First-principles data

HSE06 ΔSCF on r2SCAN+rVV10 geometries run on bare 4H-polytype SiC(11-20), F atom (bonded to Si of the surface) of reacted HF (split into F (on Si) and H (on C)), surface concentration Γ = 0.93 nm⁻² (remark: other products may be lower) finished: F 1s core-level binding energy (CLBE, from the surface's pre-adsorption vacuum level, aligned to one measured peak) = 690.49 eV
r2SCAN on r2SCAN+rVV10 geometries run on amorphous-phase Zr2Al2O7, reaction Al-O + HCl → Al-Cl + H-O of one molecule with one Al-O bond, at a single typical bond 1.83 Å long, where the attacked aluminum has 4 Al–O bonds and the leaving oxygen has 3 O–Al and 1 O–Zr bonds, the reacting one at 92°, 101° and 110° to the others (remark: the same calculation in r2SCAN+rVV10 missed its lab check on reaction energies; a learned potential made the glass; other bonds change too; the search is unsure in glasses with a metal; the molecule falls apart with no barrier; the attacked bond doesn't fully break; includes a lasting rearrangement of the glass) finished: overall reaction energy from the free gas molecule and guest-free glass to the product (negative if downhill) = 2.25 eV
GGA-PBEsol run on Ir [Fm-3m], adsorbed atomic Cl on the (111) surface, unreconstructed, with the B step (close-packed, with a triangular microfacet), on the vicinal (332) surface with terraces 12.5 Å wide, one Cl per 8.1 Å of step, with Cl at the step, in an hcp hollow, bonded to 1 Ir of the step's edge and 2 Ir of the terrace finished: z − z(unrelaxed step edge) = 1.88 Å, Δx from the unrelaxed step edge (+x towards the lower terrace) = -1.47 Å, shortest Cl-Ir interatomic distance = 2.40 Å
PBE0-D3(BJ)/SMD//B3LYP-D4 run on the aqueous cleavage of the Cd-Te bond of Cd(OH)(H2O)2-TeH (a cluster model of CdTe) by water, 3 further explicit waters, in pure water, hydrolysis (remark: this method missed its lab check; the metal has fewer neighbors than in many solids, so may react far more easily than its film; the metal may hold too few waters; ωB97M-V's barriers on metals are below measured ones) finished: overall free-energy barrier ΔG‡ (25 °C, largest climb from the reactants or any earlier minimum) = 67.6 kJ mol⁻¹, log10(k_Eyring/s⁻¹) per bond at 25 °C in pure water = 1.0
r²SCAN run on monoclinic ZrO2 [P21/c], Cl on O's site, charge +1, at a 3-fold site of O, C1 symmetry finished: mean separation of the defect's chlorine atom from 2 neighbouring zirconium atoms = 2.435 Å, net spin magnetic moment = 0 Bohr magnetons
r2SCAN ΔSCF run on amorphous mixed oxide of indium, gallium and zinc in the atomic proportions 5:1:3, In atom (neighbours O at 2.10, 2.13, 2.13, 2.18, 2.27 and 2.31 Å; nearest metal Zn at 3.13 Å), sample 5, generated by quenching, no defect introduced (remark: not checked against measurements; a learned potential made the glass) finished: In 3d binding energy relative to the average for indium in the defect-free film = -0.39 eV
TASK on r2SCAN geometries run on Tl-doped 3C-SiC (F-43m) with 3.12% of the C sites substituted (1.5×10²¹ cm⁻³), periodically doped with neutral impurities, r2SCAN cell parameters from before doping, excluding SOC (remark: not checked against measurements) finished: band velocity relative to the undoped band's, corrected for the dopant array's band folding, valence band, at the level one hole per dopant would reach = 0.93, unfolded VB spectral weight retention at the one-hole-per-dopant level = 68 %, percentage of valence-band character on Tl at the hole Fermi level for one hole per dopant = 0.9 %, undoped-host share of the valence band on the replaced atom at the Fermi level for one hole per dopant = 2.3 %
r²SCAN run on amorphous In-Ga-Zn oxide (In:Ga:Zn = 2:1:3), Ga atom (bonded to 5 O at 1.87 to 2.09 Å), defect-free, quenched sample 6 (remark: such values missed their lab check; a learned potential made the glass; the sign means little, as η is near 1) finished: C_Q(⁷¹Ga) = -7.9 MHz, η (EFG) = 0.93
PBEsol on r2SCAN+rVV10 geometries run on short-circuited Mo(110)/wurtzite Al0.67Sc0.33N(0001)/Mo(110) capacitor, 8 cation planes thick, ordered alloy with zigzag chains of the rarer cation, bcc Mo strained to fit the film, abrupt single-domain model, with Pt in place of the metal of the electrode's first plane at its top interface, at the top electrode (remark: the same calculation in r2SCAN+rVV10 missed its lab check; an electrode reconstructed; includes any change in the interface's bonding) finished: change in the interfacial barrier E_C − E_F on ferroelectric switching (P away from minus toward the electrode) = 0.20 eV
HSE run on HfZrO4 [P-1], W on Hf's site, an ordered alloy (remark: spin-orbit coupling matters here, and is left out; less sure for a partly filled d or f shell; a charge may not be stable; the carriers may be the host's own; the host's gap may be too narrow) finished: transition level ε(-/3-) measured from the VBM = 5.33 eV, transition level ε(-/3-) measured down from the CBM = 0.12 eV, transition level ε(3-/4-) measured from the VBM = 5.36 eV, transition level ε(3-/4-) measured down from the CBM = 0.09 eV
harmonic transition-state theory on RPBE//rev-vdW-DF2 run on WOCl4* → WOCl3* + Cl* on I-precovered, Si-terminated tetragonal WSi2(112) (5.6 I/nm²), cell cross-section 1.24 nm^2 (remark: the layer has a lower arrangement that the search missed; the barrier may be too high, as the path starts above the reactants' lowest state; the saddle has no imaginary mode on a rigid slab; the surface itself rearranges; the layer rearranges into a higher form than its reference, and a lower one may exist; may include a further rebuilding of the surface; any barrier to entering the layer is left out; may be too fast, as any rise to the separated fragments isn't counted) finished: log10 of the probability of reaction per impinging gas molecule at 300 °C, provided the layer does not block it = -25.2
B2GP-PLYP-D3(BJ)//ωB97X-D3(BJ) run on the gas-phase dissociation SbMe2(OSiMe3) → SbMe(OSiMe3) + CH3 (remark: not checked against measurements) finished: bond strength (BDE, 0 K) = 2.47 eV